Compound	Symmetry	Case	Method	Remark	Result
Ta2CrB2	P4/mbm	Ga substituting for B, 1 in 12	DFT-HSE06	-	density of states within about 0.4 eV of the Fermi level 0.192 states/eV per atom
tetragonal Al2Co3Mn	P4/mmm, no. 123	Ge dopant on an Al site, sublattice concentration 1/8	DFT-PBEsol	-	density of states within about 0.4 eV of the Fermi level 0.601 states/eV per atom; spin polarisation near the Fermi level 58.08 %; net spin moment of the cell 17.81 μB; largest spin moment on one atom 2.708 μB
tetragonal Ba2GaPd4Sb3	P-4m2, no. 115	-	vdW-DF-cx	-	density of states within about 0.4 eV of the Fermi level 0.541 states/eV per atom
cubic CoNb3	Pm-3n, no. 223	neutral Co vacancy, 32-atom host supercell	DFT-HSE06	-	density of states within about 0.4 eV of the Fermi level 0.679 states/eV per atom
orthorhombic BiPd3	Pmma, no. 51	neutral Pd vacancy (site 2 of 4), 32-atom host supercell	r2SCAN+SOC	-	density of states within about 0.4 eV of the Fermi level 0.498 states/eV per atom
tetragonal ordered In4.5Ga0.5Sn	P4/mmm, no. 123	neutral In on the Sn site, 24-atom host supercell	r2SCAN+rVV10	-	density of states within about 0.4 eV of the Fermi level 0.452 states/eV per atom
orthorhombic CuRhTi6	Fmmm, no. 69	-	DFT-HSE06	-	density of states within about 0.4 eV of the Fermi level 0.661 states/eV per atom
monoclinic C2NY6	C2/m, no. 12	-	DFT (LDA)	-	density of states within about 0.4 eV of the Fermi level 0.822 states/eV per atom
tetragonal Mg6Sn2Sr	P4/mmm, no. 123	-	vdW-DF2	doubtful	density of states within about 0.4 eV of the Fermi level 0.374 states/eV per atom
rhombohedral Ga3Mg2Ru	R-3m, no. 166	Zn dopant on a Ga site, sublattice concentration 1/12	DFT-HSE06	-	density of states within about 0.4 eV of the Fermi level 0.319 states/eV per atom
rhombohedral InSSeZr	R3m, no. 160	Hf dopant on a Zr site, sublattice concentration 1/7	DFT-PBEsol	doubtful: the cells may differ in a second way, such as a distortion that only some of them made, so their differences needn't come from the stated change	density of states within about 0.4 eV of the Fermi level 0.399 states/eV per atom
hexagonal CuSr	P63/mmc, no. 194	-	DFT-r2SCAN	doubtful	density of states within about 0.4 eV of the Fermi level 0.540 states/eV per atom
tetragonal AlCo2Mn	P4/mmm, no. 123	-	DFT-r2SCAN	-	density of states within about 0.4 eV of the Fermi level 0.642 states/eV per atom; spin polarisation near the Fermi level 24.51 %; largest spin moment on one atom 3.033 μB
trigonal Ba3Fe2O9Zn	P-3m1, no. 164	-	DFT-r2SCAN	-	density of states within about 0.4 eV of the Fermi level 0.274 states/eV per atom; spin polarisation near the Fermi level -29.28 %; largest spin moment on one atom 2.692 μB
tetragonal Al4PtRh3	P4/mmm, no. 123	-	r2SCAN+SOC	-	density of states within about 0.4 eV of the Fermi level 0.297 states/eV per atom
hexagonal GaOSc3	P63/mmc, no. 194	neutral Sc vacancy, 30-atom host supercell	DFT-r2SCAN	-	density of states within about 0.4 eV of the Fermi level 0.717 states/eV per atom
orthorhombic IrTa	Pmma, no. 51	Bi dopant on an Ir site (site 2 of 2), sublattice concentration 1/12	DFT-PBEsol	-	density of states within about 0.4 eV of the Fermi level 0.715 states/eV per atom
tetragonal AuLa2Pt4Sn3	P-4m2, no. 115	neutral Pt vacancy (site 1 of 3), 30-atom host supercell	HISS	-	density of states within about 0.4 eV of the Fermi level 0.436 states/eV per atom
tetragonal HfNbZn2	P4/mmm, no. 123	-	MS-PBEl	-	density of states within about 0.4 eV of the Fermi level 0.612 states/eV per atom
tetragonal CrPd3Ti4	P4/mmm, no. 123	neutral Pd vacancy (13-fold site), 32-atom host supercell	DFT-PBEsol	-	density of states within about 0.4 eV of the Fermi level 1.118 states/eV per atom
C11b Cr2Al	I4/mmm	Cu substituting for Cr, 1 in 18	DFT (LDA)	-	density of states within about 0.4 eV of the Fermi level 0.746 states/eV per atom
hexagonal Al3Co2PtZr3	P-62m, no. 189	Ru dopant on a Co site, sublattice concentration 1/6	optB88-vdW	-	density of states within about 0.4 eV of the Fermi level 0.609 states/eV per atom
cubic IrTa3	Pm-3n, no. 223	Hf dopant on a Ta site, sublattice concentration 1/24	DFT-HSE06	-	density of states within about 0.4 eV of the Fermi level 0.315 states/eV per atom
rhombohedral germanium	R-3m, no. 166	-	MN15-L	doubtful: the k-mesh, or the interpolation on it, may be too coarse	density of states within about 0.4 eV of the Fermi level 0.529 states/eV per atom